crystal & symmetry & case & method & electronic density of states near the Fermi level (within about 0.4 eV) [states/eV per atom] \\
\hline
orthorhombic InTi$_{4}$ & Immm & - & DFT (PBEsol) & 1.313 \\
orthorhombic GaIr & Pnma & - & LAK & 0.473 \\
trigonal Al$_{2}$Pd$_{4}$NbTi & P$\bar{3}$m1 & periodic 2/2 multilayer & DFT-LDA & 0.638 \\
orthorhombic CdAlPt$_{4}$Ca$_{4}$ & Pmmm & periodic 1/1 multilayer & r2SCAN-L & 0.397 \\